Carbon at an interstitial site in K2NiF4-type Ba2ZrO4 was studied in DFT (r2SCAN), where its change of the cell's net moment with one C atom added equals 2 μB.
Within DFT (r2SCAN), carbon at an interstitial site in Hf3 N4 Sc1 in Pm-3m is found to have a change of the cell's net moment with one C atom added of 0.00 μB.
Within DFT (r2SCAN), carbon at an interstitial site in Gd3 O12 Y5 in P1 is found to have a change of the cell's net moment with one C atom added of 0.00 μB.